Computed values

| Formula | Space group | System | Functional | Calculated band gap [eV] |
|---|---|---|---|---|
| MgH4O2Cl2 | C2/m | shear strain of +2.25% between the [001] and [010] directions | WC | 5.41 |